LiCo3O6 (space group C2/m) by PBEsol => shortest distance from Li to its first shell of neighbours 2.135 Å, longest distance from Li to its first shell of neighbours 2.175 Å
LiBSe₂ (space group Cm) by PBEsol => shortest distance from Li to its first shell of neighbours 2.503 Å, longest distance from Li to its first shell of neighbours 2.589 Å
Ag₂Li (space group P2/m) by LDA => shortest distance from Li to its first shell of neighbours 2.644 Å, longest distance from Li to its first shell of neighbours 3.091 Å
NbLiO₃ (space group P2₁/c) by PBEsol => shortest distance from Li to its first shell of neighbours 1.903 Å, longest distance from Li to its first shell of neighbours 2.257 Å
Mn₂LiO₃ (space group C2/c) by PBEsol (remark: not the ground state) => shortest distance from Li to its first shell of neighbours 2.085 Å, longest distance from Li to its first shell of neighbours 2.173 Å